Calculated properties

(010) PdTeSe surface (space group P2₁/m), 5.9 Å thick film; DFT (r2SCAN); nearest-neighbor distance averaged over all atoms: 2.520 angstrom; film thickness measured between the outermost atomic centers: 3.782 angstrom; minimum nearest-neighbour distance: 2.431 angstrom
(010) SrCuInSe₃ surface (space group P2₁/m), 8.1 Å thick film; DFT (r2SCAN); electron affinity χ: 3.57 eV
Mg₅GaSn (space group P4/mmm), Hg_{Ga}, 1 of 8 replaced; HISS (remark: doubtful); average DOS within approximately ±0.4 eV of the Fermi level: 0.217 states/eV per atom
NbMoSe₃Te (space group Pmn2₁), atomically thin sheet, 2-layer stack; vdW-DF-cx; theoretical band-gap energy: 0.00 eV
face-centered cubic Zr; HSE03; average DOS within approximately ±0.4 eV of the Fermi level: 1.282 states/eV per atom
CdZn₇S₇Se (space group Pm); hybrid DFT (HSE06); theoretical largest gap near EF: 2.462 eV; theoretical occupied-unoccupied gap: 2.462 eV
Hf₃ZrFe₄Cu₂ (space group P1); PET-OMat-S (machine-learned potential); shear modulus (VRH average): 44.19 GPa; VRH-averaged elastic modulus E: 120.4 GPa; maximum zone-centre phonon frequency ω_max of the modelled cell: 277.8 cm^-1; mixing enthalpy with respect to C2/c Zr₂Fe₂Cu and C2/c Hf₂Fe₂Cu: 1.163 meV atom⁻¹; Hill-averaged Poisson ratio: 0.362; longitudinal wave velocity of the polycrystalline aggregate: 4.409 km/s
(10-11) Ir₂Cu₃ surface (space group R-3m), 9.2 Å thick film; HISS (remark: doubtful: it includes the strain energy of another functional's geometry); E_surf: 2.33 J/m^2
Au₂BrI (space group P4₂cm); HISS; theoretical Eg^dir: 2.819 eV; hole effective mass (harmonic mean over directions): 0.527 m0
(100) Ba₂CdSb₂ surface (space group Cmc2₁), 4.9 Å thick film; DFT-PBEsol; E_surf: 0.58 J/m^2
Zn₂PN₃ (space group Cmc2₁), Pt_{Zn}, 1 of 12 replaced; TM; theoretical occupied-unoccupied gap: 0.662 eV
Fe₄Pd₃Ni (space group I4/mmm); BEEF-vdW; total magnetic moment per atom: 1.62 μB/atom
TiTaIr2Co4 (space group Pmm2), neutral Co vacancy (site 1 of 4), 32-atom cell, from the pure elements; DFT (r2SCAN); ΔEf: 2.28 eV
Nb4VN5 (space group P-6m2), C substituting for N (site 2 of 3), 1 in 20; DFT (r2SCAN); average DOS within approximately ±0.4 eV of the Fermi level: 0.220 states/eV per atom
SrAuBi (space group P63mc), neutral Bi vacancy, 24-atom cell; DFT (r2SCAN) (remark: doubtful: the moment doesn't fit the electron count, so bands are partly filled on this k-mesh); total spin moment per cell: 0.555 Bohr magnetons; highest spin magnetic moment among all atomic sites: 0.024 Bohr magnetons
BiNbO4 (space group C2/c), (010) surface, 5.6 Å film; DFT (r2SCAN); ionization potential: 7.83 eV
TlMnVCl6 (space group P312), (11-20) surface, 9.5 Å film; DFT (r2SCAN); nearest-neighbor distance averaged over all atoms: 2.417 angstrom; film thickness measured between the outermost atomic centers: 9.484 angstrom; minimum nearest-neighbour distance: 2.225 angstrom
TaNb₁₄Mo (space group P4/mmm), neutral Va_{Nb} (site 1 of 5), 32-atom supercell; HSE12; average DOS within approximately ±0.4 eV of the Fermi level: 0.919 states/eV per atom
Ba3In2Ge4 (space group C2/m); hybrid DFT (HSE06); theoretical band-gap energy: 0.00 eV
(010) Ba₄Bi₂S surface (space group C2/m), 9.6 Å thick film; DFT-PBEsol; E_surf: 0.59 J/m^2
InNiO₃ (space group Pnma); DFT (r2SCAN); average DOS within approximately ±0.4 eV of the Fermi level: 0.150 states/eV per atom; spin polarisation in the vicinity of the Fermi level: 98.94 %; highest spin magnetic moment among all atomic sites: 0.969 Bohr magnetons
La₂Ni₂AsP (space group P-6m2); DFT (r2SCAN); average DOS within approximately ±0.4 eV of the Fermi level: 0.467 states/eV per atom
BeZnS₂ (space group Pna2₁); DFT-PBEsol; transverse acoustic velocity vT in polycrystalline form: 3.679 km/s; Debye temperature derived from elastic moduli: 478.9 K
IrGe₄ (space group P3₁21), As_{Ge} (site 2 of 3), 1 of 24 replaced; r2SCAN+SOC (remark: doubtful: it includes the strain energy of another functional's geometry); substitution energy E_sub: -0.20 eV